Computed values

Calculations on BH* → B* + H* on Ru(10-11) with harmonic transition-state theory on rev-vdW-DF2 (remark: this method missed its lab check on barriers) yield a log₁₀ of the forward rate constant kf (s⁻¹) at 200 °C of 12.3, a log₁₀ of the forward rate constant kf (s⁻¹) at 300 °C of 12.4, a log₁₀ of the forward rate constant kf (s⁻¹) at 400 °C of 12.4 and a log10 of the backward rate constant in site⁻¹ s⁻¹ at 300 °C and unit coverages of 8.5.
With harmonic transition-state theory on rev-vdW-DF2, we obtain for the reaction SiF2CH3* → SiFCH3* + F* on Mo(110) (remark: this method missed its lab check on barriers) a log₁₀ of the forward rate constant kf (s⁻¹) at 200 °C of 7.5, a log₁₀ of the forward rate constant kf (s⁻¹) at 300 °C of 8.5, a log₁₀ of the forward rate constant kf (s⁻¹) at 400 °C of 9.2 and a log10 of the backward rate constant in site⁻¹ s⁻¹ at 300 °C and unit coverages of 9.9.
Calculations on the reaction Ir(CH2CHCH2)2* + H* → Ir(CH2CHCH2)* + CH3CHCH2* on Ir(111) with harmonic transition-state theory on optB88-vdW//rev-vdW-DF2 (remark: the same calculation in rev-vdW-DF2 missed its lab check on barriers; the barrier may be far too high, as the path may not begin at the reactant's lowest pose) yield a lg(kf/s⁻¹) at 200 °C, site-normalised, unit coverages of 0.3, a lg(kf/s⁻¹) at 300 °C, site-normalised, unit coverages of 2.6, a lg(kf/s⁻¹) at 400 °C, site-normalised, unit coverages of 4.2 and a log10 of the backward rate constant in site⁻¹ s⁻¹ at 300 °C and unit coverages of 3.5.
Calculations on the TaN(10-11) surface reaction CH2C(CH)CH2* → CH2C(C)CH2* + H* (ε phase, N-terminated slab) with harmonic transition-state theory on optB88-vdW//rev-vdW-DF2 (remark: the same calculation in rev-vdW-DF2 missed its lab check on barriers) yield a log₁₀ of the forward rate constant kf (s⁻¹) at 200 °C of 5.8, a log₁₀ of the forward rate constant kf (s⁻¹) at 300 °C of 7.1, a log₁₀ of the forward rate constant kf (s⁻¹) at 400 °C of 8.0 and a log10 of the backward rate constant in site⁻¹ s⁻¹ at 300 °C and unit coverages of 3.8.
Calculations on the H-elimination step cyclo[CH(O)CH2CHCHCHCH]* → cyclo[CH(O)CHCHCHCHCH]* + H* on an Rh(111) slab with harmonic transition-state theory on optB88-vdW//rev-vdW-DF2 (remark: the same calculation in rev-vdW-DF2 missed its lab check on barriers; the saddle is mainly another motion than the bond's breaking) yield a log₁₀ of the forward rate constant kf (s⁻¹) at 200 °C of 8.9, a log₁₀ of the forward rate constant kf (s⁻¹) at 300 °C of 9.6, a log₁₀ of the forward rate constant kf (s⁻¹) at 400 °C of 10.1 and a log10 of the backward rate constant in site⁻¹ s⁻¹ at 300 °C and unit coverages of 4.3.
Calculations on the decomposition of surface-bound CH3CHOH to surface-bound CH2CHOH and hydrogen adatom on Cu(111) with harmonic transition-state theory on rev-vdW-DF2 (remark: this method missed its lab check on barriers) yield a log₁₀ of the forward rate constant kf (s⁻¹) at 200 °C of 7.3, a log₁₀ of the forward rate constant kf (s⁻¹) at 300 °C of 8.5, a log₁₀ of the forward rate constant kf (s⁻¹) at 400 °C of 9.4 and a log10 of the backward rate constant in site⁻¹ s⁻¹ at 300 °C and unit coverages of 6.7.
With harmonic transition-state theory on optB88-vdW//rev-vdW-DF2, we obtain for *AlH(CH3)2 → *AlH(CH3) + *CH3 on the Al-terminated (110) facet of Al3Ti (remark: the same calculation in rev-vdW-DF2 missed its lab check on barriers; no saddle was found on the path) a log₁₀ of the forward rate constant kf (s⁻¹) at 200 °C of 12.8, a log₁₀ of the forward rate constant kf (s⁻¹) at 300 °C of 12.9, a log₁₀ of the forward rate constant kf (s⁻¹) at 400 °C of 13.0, a log10 of the backward rate constant in site⁻¹ s⁻¹ at 300 °C and unit coverages of 11.8 and a log10 of the reaction probability per incident gas molecule at 300 °C of 0.0.
Calculations on the reaction Ti(N(CH3)2)(Cp)* → Ti(N(CH3)2)* + (Cp)* on Si-terminated C54-TiSi2(111) with harmonic transition-state theory on r2SCAN+rVV10//rev-vdW-DF2 (remark: the same calculation in rev-vdW-DF2 missed its lab check on barriers; no saddle, and the path may rise further) yield a log₁₀ of the forward rate constant kf (s⁻¹) at 200 °C of -6.9, a log₁₀ of the forward rate constant kf (s⁻¹) at 300 °C of -3.3 and a log₁₀ of the forward rate constant kf (s⁻¹) at 400 °C of -0.8.
With harmonic transition-state theory on rev-vdW-DF2, we obtain for *SiHCH2CHCH2 → *CH2CHCH2 + *SiH on the Si-terminated (111) facet of CoSi2 (remark: this method missed its lab check on barriers) a log₁₀ of the forward rate constant kf (s⁻¹) at 200 °C of 5.1, a log₁₀ of the forward rate constant kf (s⁻¹) at 300 °C of 6.7, a log₁₀ of the forward rate constant kf (s⁻¹) at 400 °C of 7.8 and a log10 of the backward rate constant in site⁻¹ s⁻¹ at 300 °C and unit coverages of 6.1.
With harmonic transition-state theory on RPBE//rev-vdW-DF2, we obtain for the reaction HI* + O* → OH* + I* on Si-terminated hexagonal MoSi2(10-11) a lg(kf/s⁻¹) at 200 °C, site-normalised, unit coverages of 10.8, a lg(kf/s⁻¹) at 300 °C, site-normalised, unit coverages of 11.1 and a lg(kf/s⁻¹) at 400 °C, site-normalised, unit coverages of 11.2.
With harmonic transition-state theory on optB88-vdW//rev-vdW-DF2, we obtain for splitting of Al(CH2CHCH2)(C2H5)2* into Al(CH2CHCH2)(C2H5)* + C2H5* on the mixed aluminum/iridium-terminated IrAl(110) surface (remark: the same calculation in rev-vdW-DF2 missed its lab check on barriers) a log₁₀ of the forward rate constant kf (s⁻¹) at 200 °C of 12.4, a log₁₀ of the forward rate constant kf (s⁻¹) at 300 °C of 12.5, a log₁₀ of the forward rate constant kf (s⁻¹) at 400 °C of 12.5, a log10 of the backward rate constant in site⁻¹ s⁻¹ at 300 °C and unit coverages of 8.6 and a log10 of the reaction probability per incident gas molecule at 300 °C of 0.0.
Calculations on the reaction EtCpH* → (EtCp)* + H* on Al/Ni-terminated NiAl(110) (EtCpH: 1-ethylcyclopentadiene) with harmonic transition-state theory on optB88-vdW//rev-vdW-DF2 (remark: the same calculation in rev-vdW-DF2 missed its lab check on barriers) yield a log₁₀ of the forward rate constant kf (s⁻¹) at 200 °C of 9.7, a log₁₀ of the forward rate constant kf (s⁻¹) at 300 °C of 10.4, a log₁₀ of the forward rate constant kf (s⁻¹) at 400 °C of 10.9, a log10 of the backward rate constant in site⁻¹ s⁻¹ at 300 °C and unit coverages of 9.0 and a log10 of the reaction probability per incident gas molecule at 300 °C of -1.0.